According to MACE-MPA-0 (machine-learned potential), CoCuAl2 (Cmme) (remark: without LO-TO splitting) has a top optical phonon of 471 cm-1.
According to GGA-PBEsol, AuCuSn2 (P-3m1) (remark: without LO-TO splitting) has a top optical phonon of 213 cm-1.
At the GGA-PBE level, TiHfCN (P4/mmm) (remark: without LO-TO splitting) shows a top optical phonon of 598 cm-1.
According to SevenNet-0 (machine-learned potential), Ca2PbF6 (P-3m1) (remark: without LO-TO splitting) has a top optical phonon of 359 cm-1.
According to GGA-PBEsol, GaAlNP (P3m1) (remark: without LO-TO splitting) has a top optical phonon of 682 cm-1.
According to GGA-PBEsol, In5PAsSb3 (R3m) (remark: without LO-TO splitting) has a top optical phonon of 290 cm-1.
According to PET-OMat-S (machine-learned potential), Ni2GaSb (Pmn21) (remark: without LO-TO splitting) has a top optical phonon of 234 cm-1.
According to GGA-PBEsol, AuGaAl (P4mm) (remark: without LO-TO splitting) has a top optical phonon of 346 cm-1.
At the GGA-PBE level, ScV2N2Br (P-6m2) (remark: without LO-TO splitting) shows a top optical phonon of 508 cm-1.
According to SevenNet-l3i5 (machine-learned potential), Ta2Mo2CN (I-4m2) (remark: without LO-TO splitting) has a top optical phonon of 642 cm-1.
At the Stillinger-Weber (force field) level, Cd2Zn3Se2Te3 (R3m) (remark: without LO-TO splitting) shows a top optical phonon of 300 cm-1.
At the SevenNet-l3i5 (machine-learned potential) level, Cr2AlAs (P21) (remark: without LO-TO splitting) shows a top optical phonon of 363 cm-1.
According to SevenNet-0+D3(BJ) (machine-learned potential), MgZr2O5 (Cmcm) (remark: without LO-TO splitting) has a top optical phonon of 690 cm-1.
According to PET-OMAD-S (machine-learned potential), SnSi2CGe2 (Imm2) (remark: without LO-TO splitting) has a top optical phonon of 766 cm-1.
At the GGA-PBE level, Na2LiCo3O6 (C2/m) (remark: without LO-TO splitting) shows a top optical phonon of 579 cm-1.
At the MACE-MPA-0 (machine-learned potential) level, W3GeSi5 (Fmm2) (remark: without LO-TO splitting) shows a top optical phonon of 394 cm-1.
At the PET-OMat-S (machine-learned potential) level, TiNbRu4Al2 (R-3m) (remark: without LO-TO splitting) shows a top optical phonon of 306 cm-1.
According to PET-OMAD-S+D3(BJ) (machine-learned potential), Hf2ZrS6 (C2/m) (remark: without LO-TO splitting) has a top optical phonon of 336 cm-1.
According to optB88-vdW, ZnSiN2 (P3m1) (remark: without LO-TO splitting) has a top optical phonon of 992 cm-1.
According to PET-OMAD-S (machine-learned potential), WRuO4 (Cmmm) (remark: without LO-TO splitting) has a top optical phonon of 755 cm-1.
At the PET-MAD-S 1.6 (machine-learned potential) level, HfZrH4 (C2/m) (remark: doubtful: it relaxed to a cell whose proportions differ from the given one's by over 8%; without LO-TO splitting) shows a top optical phonon of 1309 cm-1.
According to GGA-PBE, IrPd (P4/mmm) (remark: without LO-TO splitting) has a top optical phonon of 200 cm-1.
At the MACE-MPA-0 (machine-learned potential) level, Ni2GeSi (Pmm2) (remark: without LO-TO splitting) shows a top optical phonon of 323 cm-1.
According to MACE-MPA-0 (machine-learned potential), Mg2SnSiN4 (I-4) (remark: without LO-TO splitting) has a top optical phonon of 700 cm-1.